amorphous InGaZnO4 of low density (5.24 g/cm³), Zn atom (neighbours O at 1.87, 1.96 and 2.06 Å; H at 1.65 Å; nearest metal Ga at 2.76 Å; 1.65 Å from the defect) at an O vacancy holding one H (charge +1; as H on metal; the missing O was bonded to 2 In and 2 Zn; nearest metals Zn at 1.7 Å, In at 2.3 Å, Zn at 2.4 Å, In at 2.8 Å and Zn at 4.3 Å) | r²SCAN ΔSCF (remark: not checked against measurements; a learned potential made the glass; includes a lasting rearrangement of the glass; without the cell's charged background, about 0.2 eV higher per unit of positive charge) | core-level Zn 2p binding-energy shift (relative to its element's mean in the defect-free film): 0.46 eV